Calculated properties

| crystal | symmetry | case | theory | remark | ω_max(Γ) [1/cm] |
|---|---|---|---|---|---|
| LiBi | No. 123 | - | r2SCAN | doubtful; without LO-TO splitting | 247 |
| ScLaSi2O7 | No. 5 | - | MACE-MPA-0 (machine-learned potential) | without LO-TO splitting | 940 |
| Co7Cu3 | No. 38 | - | PET-OMat-S (machine-learned potential) | without LO-TO splitting | 279 |
| ordered In0.5Ga0.5Se | - | two-dimensional crystal | PBEsol+D3 | without LO-TO splitting | 276 |
| ordered Cd0.5Hg0.5S | No. 115 | ε_biax = -2.25% in the (001) plane | Stillinger-Weber (force field) | without LO-TO splitting | 375 |
| ZrPtS4 | No. 12 | - | rVV10 | without LO-TO splitting | 330 |
| TiTaC2 | No. 59 | - | r2SCAN | without LO-TO splitting | 672 |
| AuC6 | No. 191 | - | GFN1-xTB (tight binding) | doubtful: it relaxed to a cell whose proportions differ from the given one's by over 8%; without LO-TO splitting | 1494 |
| Al2MnAg | No. 123 | - | PBE | without LO-TO splitting | 313 |
| ordered TiSe0.5S0.5 | No. 187 | - | PBE | without LO-TO splitting | 310 |
| Al2NP | No. 156 | - | AM05 | without LO-TO splitting | 642 |
| HfZr2TaSi4 | No. 25 | - | PET-OMat-S (machine-learned potential) | without LO-TO splitting | 372 |